First-principles data

pyridine adsorbed on Ru(0001), with a full layer of H in fcc hollows, coverage 0.99 × 10¹⁴ cm⁻², molecular state
functional: r²SCAN+rVV10
minimum nonbonded N(ads)···Ru(surf) distance: 3.63 angstrom